Simulation summary

Within HISS, a Ge vacancy near the interface of GeO2 on Ge(001) (8.4 Å into the Ge from interface 2, at a site bonded to 4 Ge) (remark: one site in one model; not converged with the cell's size; the same calculation in HSE06 missed its lab check) is found to have a trap energy E_T − E_V for the 0/-1 transition, referenced to the Ge valence band of 0.21 eV, a trap energy E_T − E_V for the -1/-2 transition, referenced to the Ge valence band of 0.44 eV and a trap energy E_T − E_V for the -2/-3 transition, referenced to the Ge valence band of 0.79 eV. Within HSE06, an O vacancy near the interface of SiO2 on Ge(001) (5.3 Å into the amorphous SiO2 from interface 2, at a site bonded to 2 Si) (remark: one site in one model; one charge is only metastable; this method missed its lab check) is found to have a trap energy E_T − E_V for the +2/+1 transition, referenced to the Ge valence band of -0.68 eV, a depth of the (+2/+1) transition level below the Ge conduction band edge of 1.34 eV, a defect level (+2/+1) above E_V of a-SiO2 of 2.93 eV, a trap level (+2/+1) below E_C of a-SiO2 of 4.54 eV, a trap energy E_T − E_V for the +2/0 transition, referenced to the Ge valence band of -1.83 eV and a depth of the (+2/0) transition level below the Ge conduction band edge of 2.50 eV. near-interfacial V_O (H added) in HfO2/Ge(001) (d = 0.4 Å from interface 1 (upper Ge(001)/a-HfO2 interface) into amorphous HfO2) was studied in TASK (remark: one site in one model; a metastable level in HSE06; includes a wider rearrangement of the stack; the same calculation in HSE06 missed its lab check), where its trap energy E_T − E_V for the +3/+2 transition, referenced to the Ge valence band equals 0.21 eV. near-interface H interstitial in Al2O3/Ge(001) (0.9 Å into the amorphous Al2O3 from interface 1, the upper (001) face of Ge against Al2O3, bonded to 1 O at charge +1, bonded to 1 O at charge -1) was studied in TASK (remark: one site in one model; a metastable level in HSE06; includes a wider rearrangement of the stack; the H stays a proton, with its electrons on the stack's own atoms; the same calculation in HSE06 missed its lab check), where its trap energy E_T − E_V for the +1/0 transition, referenced to the Ge valence band equals 0.57 eV. V_Si near the interface of a pseudomorphic Ge film on Si(001) (7.5 Å on the Si side of interface 1, site bonded to 4 Si atoms) was studied in HSE06 (remark: one site in one model; one charge is only metastable; this method missed its lab check), where its trap energy E_T − E_V for the 0/-1 transition, referenced to the Ge valence band equals -0.21 eV, its depth of the (0/-1) transition level below the Ge conduction band edge equals 0.66 eV, its trap energy E_T − E_V for the 0/-1 transition, referenced to the Si valence band equals 0.75 eV, its depth of the (0/-1) transition level below the Si conduction band edge equals 0.38 eV, its trap energy E_T − E_V for the -1/-2 transition, referenced to the Ge valence band equals -0.10 eV and its depth of the (-1/-2) transition level below the Ge conduction band edge equals 0.54 eV.